Task: estimate the SevenNet-0 (machine-learned potential) result for ordered Mg0.5Zn0.5Se (R3m, rhombohedral) (remark: without LO-TO splitting).
Answer: maximum zone-center phonon frequency (no LO-TO splitting) 266 cm^-1

Task: estimate the GGA-PBE result for Te_Sb (site 1 of 5) in ordered In0.8Ga0.2Sb (R3m, rhombohedral) (6.67% Te).
Answer: density of electronic states g(E) within roughly 0.4 eV on either side of the Fermi level 0.126 states/eV per atom

Q: What does BLYP give for TaMoN2 (P-3m1)?
A: The density of electronic states g(E) within roughly 0.4 eV on either side of the Fermi level is 0.383 states/eV per atom.

Task: estimate the LDA result for GaP (gallium phosphide) (C2/m, monoclinic) (under -1% of biaxial strain in the (11-20) plane).
Answer: calculated widest DOS gap near the Fermi level EF 0.661 eV and calculated HOMO-LUMO gap 0.661 eV
Measurements on unstrained GaP (phase not stated) find a band gap of 2.26 eV (near room temperature).

Task: estimate the r²SCAN result for ordered Ge0.5Si0.5O2 (100) (Pmn21, orthorhombic) (8.3 Å film).
Answer: EA 5.23 eV

Task: estimate the GGA-PBEsol result for H2Zn4AsPO10 (P1).
Answer: formation enthalpy -1.59 eV per atom

Q: What does r²SCAN give for S_Te^{0} in PtSTe (P-3m1, trigonal) (24-atom cell, from the pure elements) (remark: doubtful: it includes the strain energy of another functional's geometry)?
A: The formation energy is -0.24 eV.

Task: estimate the PET-OMAD-S (machine-learned potential) result for ordered Hf0.5Ti0.5O2 (100) (C2/m, monoclinic) (5.0 Å film).
Answer: surface energy per unit area 1.10 J m-2